Simulation summary

[HSE06] LiLa(CN2)2 (space group No. 11): calculated least direct gap = 4.40 eV
[derived from a search for surface states (r2SCAN+rVV10)] Cd2ZnS3 (space group No. 9) (remark: may differ on a face or cut of like energy): share of the crystal's semilocal gap that the face keeps = 100 %
[r²SCAN] LiPd2Be (space group No. 225): shear modulus = 65 GPa, Young's modulus = 169 GPa
[the study of a defect in HSE06 (with r2SCAN's lattice and size correction)] Sc2TiO5 (space group No. 36), vacancy on the scandium sublattice: defect's acceptor level by HSE06, above the valence-band top = 2.23 eV, defect's deepest level by HSE06, from the nearer band edge = 2.23 eV
[r2SCAN+rVV10] CsCd4As3 (space group No. 123): formation energy = -0.36 eV per atom
[r²SCAN] Rh3AuZn4 (space group No. 47): volume = 13.8 Å³ per atom
[r²SCAN] Ta4MoAs4 (space group No. 87): net magnetic moment = 0.00 μB per atom
[r²SCAN] Cu2GeTeS2 (space group No. 9): shear modulus = 33 GPa, Young's modulus = 85 GPa
[r²SCAN] ZrCoNi (space group Imma), (112) surface: surface energy = 2.32 J/m²
[r²SCAN] Mo2PtP (space group No. 12): volume = 14.5 Å³ per atom
[r²SCAN] pyrochlore Cd2Ru2O7, (311) surface (remark: may be polar): surface energy = 1.49 J/m²
[r2SCAN+rVV10] Zr3GeO (space group No. 63): shear modulus = 85 GPa, Young's modulus = 217 GPa
[the study of a defect (r2SCAN, against HSE06's band edges, with one trapped carrier's self-interaction removed)] La3Sb5O12 (space group No. 217), magnesium on the antimony site: defect's formation energy in mid-gap, under the growth that favours it = 1.57 eV, defect's formation energy in mid-gap on its cheapest site, under the growth that favours it = 0.89 eV
[the study of a defect (r2SCAN, against HSE06's band edges)] Gd2S3-type Y2O3 (space group No. 62), interstitial beryllium atom: defect's formation energy in mid-gap, under the growth that favours it = -2.92 eV, interstitial's formation energy in mid-gap, from its element = -3.11 eV
[r²SCAN] TiPd4In3 (space group No. 139): net magnetic moment = 0.00 μB per atom
[r2SCAN+rVV10, without spin-orbit coupling, over all directions] CdGaSbSe (space group No. 160): mean electron effective mass = 0.07 electron masses
[r²SCAN] Ag2MgGeO4 (space group No. 82): volume = 13.7 Å³ per atom
[r2SCAN+rVV10] In4Sb2Se9 (space group No. 11): calculated least direct gap = 1.41 eV
[r2SCAN+rVV10] ordered ZnTe0.25S0.75 (space group No. 215), (110) surface: semilocal electron affinity = 4.21 eV, semilocal ionisation energy = 5.90 eV
[r²SCAN] Rb3MnBr5 (space group I4/mcm): shear modulus = 7 GPa, Young's modulus = 18 GPa
[the study of a defect (r2SCAN+rVV10, along one configuration coordinate)] HgAl2Te4 (space group I-4), Zn on Al's site: width of the defect's emission band at half its height, at 300 K = 0.304 eV, defect's Huang-Rhys factor = 19.2
[r²SCAN] HfZnGe2 (space group P4/nmm): shear modulus = 69 GPa, Young's modulus = 173 GPa
[r²SCAN] YMnSi (space group No. 62): volume = 19.2 Å³ per atom
[r²SCAN] Sc2CuSi (space group No. 11): surface energy of the lowest termination of the easiest face = 1.18 J/m², work function of the lowest termination of the easiest face = 3.05 eV
[r2SCAN+rVV10] RbInSb (space group C2/m): calculated least direct gap = 0.52 eV, calculated band gap with spin-orbit coupling = 0.26 eV
[HSE06] MgBeSi2P4 (space group No. 82): calculated least direct gap = 1.97 eV
[r²SCAN] ZrCo4Al (space group No. 216), non-spin-polarized: volume = 12.4 Å³ per atom
[r²SCAN] InNb3O9 (space group No. 15): shear modulus = 10 GPa, Young's modulus = 26 GPa
[r²SCAN] LaPdSn (space group No. 194), neutral vacancy on the palladium sublattice: change of the net moment by a vacancy = -2.26 μB
[r²SCAN] LiSr3Pd (space group No. 62): volume = 37.5 Å³ per atom
[r²SCAN] chalcopyrite LiGaTe2 (space group I-42d), (110) surface (remark: on (110), C next to Ga, H to Te): energy of CH4's fragments side by side in r2SCAN = 0.74 eV
[r2SCAN+rVV10] half-Heusler ScPtSb (space group No. 216): bulk modulus = 128 GPa